Simulation summary

Compound; Space group; System; Functional; Remark; Result; observed
AlGa5Sb6; C222; -; GGA-PBEsol; -; heat of formation -0.12 eV/atom; -
Eu2O2Se; P-3m1; -; GGA-PBEsol; -; atomic volume 18.0 Å3/atom; -
FeTi5; P4/mmm; -; r²SCAN; -; "ρ_calc 5.195 g cm⁻³; mean nearest-neighbour (NN) spacing 2.706 Å; unit cell dimension a 2.952 Å; c lattice constant 10.83 Å; avg. NN distance at the Fe site (8 neighbors) 2.548 Å"; -
gamma′-AlNi3; Pm-3m; -0.8% equibiaxial strain in (001); GGA-PBEsol; -; frequency of the lowest Γ-point optical mode (negative values denote imaginary frequencies) 214.4 cm^-1; -
ClKN2Na; C2/m; -; vdW-DF3-opt2; -; atomic volume 19.7 Å3/atom; -
AgPt3; P-6m2; -; GGA-PBEsol; -; "ρλ perpendicular to the c-axis 4.879 10⁻¹⁶ Ω m²; product of resistivity and electron mean free path along the c direction 12.42 10⁻¹⁶ Ω m²"; -
CaCdYZn; P4mm; -; PET-OMat-S (machine-learned potential); -; frequency of the lowest Γ-point optical mode (negative values denote imaginary frequencies) 92.80 cm^-1; -
KLuO2; P6_3/mmc; strained +4.5% in shear between [1-100] and [11-20]; r²SCAN; without LO-TO splitting; highest-frequency Γ mode without LO–TO splitting 512 cm^-1; -
CsRbLi2Te2; P4mm; -; r²SCAN+D3(BJ)-ATM; -; directionally averaged hole effective mass (harmonic mean) 0.781 mₑ; -
SZn; P3m1; +2.4% equibiaxial strain in (0001); optB88-vdW; -; calculated minimum direct band gap 1.850 eV; unstrained SZn (sphalerite, F-43m): band gap 3.54 eV (298 K)
AuLaYZn; P4mm; -; r²SCAN; -; "density of states N(E) averaged over approximately E_F ± 0.2 eV 0.756 states/eV per atom; average Fermi velocity 3.514 10⁵ m/s; isotropically averaged Drude plasma energy 3.753 eV; Drude plasma frequency for light polarized in the basal plane 4.099 eV; ħω_p,c 2.941 eV; orientationally averaged ρλ figure of merit 15.26 10⁻¹⁶ Ω m²"; -
Heusler AlHfNi2; -; -; HISS; -; "density of states N(E) averaged over approximately E_F ± 0.2 eV 0.494 states/eV per atom; average Fermi velocity 5.047 10⁵ m/s"; -